{"formula": "KRhF6", "sg": "R-3", "xc": "r²SCAN", "remark": "without LO-TO splitting", "highest-frequency Γ mode without LO–TO splitting [1/cm]": 640}
{"formula": "Mn3Co8Si5 (manganese cobalt silicide)", "sg": "Pm-3m", "xc": "r²SCAN", "Mn phonon band center [1/cm]": 257, "Co phonon band center [1/cm]": 234, "Si phonon band center [1/cm]": 317}